Formula & Space group & System & Method & Remark & Substitutional energy [eV] \\
\hline
MgCd2Zn3S6 & P3m1 & Cl substituting for S (site 3 of 6), 1 in 24 & PET-OMat-S (machine-learned potential) & - & -0.2 \\
NiAs-type AlP & P63/mmc & Ge substituting for Al, 1 in 36 & GGA-PBEsol & - & 1.1 \\
silica & Cmc2$_{1}$ & nitrogen on the oxygen site (N$_{\mathrm{O}}$) (site 2 of 5), 1 in 16 & SevenNet-l3i5 (machine-learned potential) & - & 5.4 \\
MgMnHfSe4 & Imma & Ag substituting for Mn, 1 in 4 & PET-OMat-S (machine-learned potential) & - & 0.8 \\
BaCuSi & P213 & Cs substituting for Ba, 1 in 8 & GGA-PBEsol & - & 1.7 \\
FeNi$_{5}$ & Amm2 & gold on the iron site (Au$_{\mathrm{Fe}}$), 1 in 6 & GGA-PBEsol & - & 1.0 \\
S$_{4}$TaTl$_{3}$ & I$\bar{4}$3m & lead on the thallium site (Pb$_{\mathrm{Tl}}$), 1 in 12 & SCAN+rVV10 & doubtful: it includes the strain energy of another functional's geometry & 1.3 \\
AlCuMg$_{3}$Y$_{3}$Zn & P$\bar{6}$ & lanthanum on the yttrium site (La$_{\mathrm{Y}}$), 1 in 9 & r²SCAN & - & 0.3 \\